Simulation summary

Formula & Case & Functional & Remark & Result \\
\hline
hydroxylated ZnO(10-10) surface of wurtzite with 3.0 terminal OH, 3.0 bridging OH and 3.0 H2O molecules per nm² & Cl atom (bonded to Zn of the surface; accepting 2 H bonds from O) of reacted MoO2Cl2 (split into ClHMoO3 (with OH from the slab, with no bond to the surface) and Cl (on Zn)), surface coverage 0.75 nm⁻² & r²SCAN on r²SCAN+rVV10 geometries & other products may be lower & Cl Bader charge (ground state) -0.68 e; net Bader charge of the core-ionized chlorine atom, core-hole charge included 0.04 e; screening electrons gained by the adsorbate with the core hole (Bader count, which overstates charge transfer) 0.24 \\
uncovered (100) face of Si0.5Ge0.5, reconstructed into asymmetric dimers with primitive (2×2) periodicity & Cl atom (bonded to Mo) of intact adsorbed MoO2Cl2, surface coverage 0.82 nm⁻² & r²SCAN on r²SCAN+rVV10 geometries & one random arrangement of the alloy; at best metastable, as a reacted form is lower & Cl Bader charge (ground state) -0.48 e \\